Simulation summary

When cassiterite (SnO2) (relaxed from the Pnnm structure) is calculated with GGA-PBE, the formation enthalpy is -1.61 eV per atom. Experimentally, it has a formation enthalpy of -138.7 kcal/mol (298 K, CO/CO2 equilibrium).

When rocksalt InN (relaxed from Cmcm) is calculated with PET-OMAD-S (machine-learned potential), the formation enthalpy is 0.15 eV per atom. Measurements on InN (P63mc) find a formation enthalpy of -4.8 kcal/mol (298 K).